We ran r2SCAN+rVV10 on antipolar orthorhombic (Pbca) HfO2 with Y on 6.25% of the cation sites and compensating vacancies on 1.56% of the O sites (clamped to the polar phase's (111) plane at +2% biaxial strain, in its own lowest orientation, one quasi-random Hf30Y2O63 cell) and found that its effective coordination of Y atoms is 6.9, its mean bond length at Y sites is 2.304 Å, its effective coordination of Hf atoms is 6.6, its mean bond length at Hf sites is 2.140 Å, its effective coordination of O atoms is 3.4 and its mean bond length at O sites is 2.145 Å.